Computed values

We ran r2SCAN+rVV10 on cubic PdCu3 (111) on a trigonal ZrSe2 (0001) substrate (remark: this method failed a lab check: work of separation) and found that its ideal work of separation is 1.02 J/m².

We ran r2SCAN+rVV10 on R-3m Cs2O(10-14) on Cmcm Sr3Sn2O7(100) and found that its ideal work of separation is 0.81 J/m², its minimum interfacial distance is 2.44 angstrom and its interfacial dipole is -1.29 eV.

We ran r2SCAN+rVV10 on a film of Mo (110) on lithium niobate-type LiNbO3 (11−20) (remark: this method failed a lab check: a work of adhesion's change between two substrates) and found that its ideal work of separation is 2.19 J/m², its W_adh (upper limit 2 × metal surface energy) is 2.19 J/m² and its Young's contact angle is 111 °.

When orthorhombic Cu3Sn (100) on a cubic Mg2Sn (111) substrate is calculated with r2SCAN+rVV10 (remark: this method failed a lab check: work of separation), the ideal work of separation is 1.08 J/m².

When cubic Laves phase PrMg2 (110) on a monoclinic As2Se3 (010) substrate is calculated with r2SCAN+rVV10 (remark: this method failed a lab check: work of separation), the ideal work of separation is 4.94 J/m².

We ran r2SCAN+rVV10 on M-LiTa3O8 (010) on a tetragonal Cs2HgO2 (001) substrate and found that its ideal work of separation is 0.25 J/m², its minimum interfacial distance is 3.04 angstrom and its interfacial dipole is 1.84 eV.

When hexagonal NbN (10-10) on an orthorhombic WTe2 (001) substrate is calculated with r2SCAN+rVV10, the ideal work of separation is 0.40 J/m², the minimum interfacial distance is 3.27 angstrom and the contact potential difference is 0.80 eV.

When rutile-type IrO2 (110) on a spinel ZnRh2O4 (100) substrate is calculated with r2SCAN+rVV10 (remark: this method failed a lab check: work of separation), the ideal work of separation is 2.77 J/m².